Computed values

PuCo2Si2 in Fmmm (+0.75% uniaxial strain along [100]) was studied in PBEsol, where its magnetic moment equals 0.00 μB per atom.